DFT results

Task: estimate the r2SCAN result for PdPt2Zn4 (space group I4/mmm).
Answer: interband ε2 (0.5 eV) 152, interband ε2 (0.75 eV) 48, interband ε2 (1 eV) 30, interband ε2 (1.25 eV) 26, interband ε2 (1.5 eV) 14 and interband ε2 (2 eV) 11

Q: What does r2SCAN give for BaZn6Ga12 (space group R-3m)?
A: The interband ε2 (3 eV) is 11 and the interband ε2 (5 eV) is 2.8.

Task: estimate the r2SCAN result for B2 AuCd (space group Pm-3m).
Answer: interband ε2 (0.5 eV) 7.2, interband ε2 (0.75 eV) 11, interband ε2 (1 eV) 21, interband ε2 (1.25 eV) 16, interband ε2 (1.5 eV) 16 and interband ε2 (2 eV) 19

Task: estimate the r2SCAN result for Pd2TiGe (space group I4/mmm).
Answer: interband ε2 (3 eV) 19 and interband ε2 (5 eV) 7.4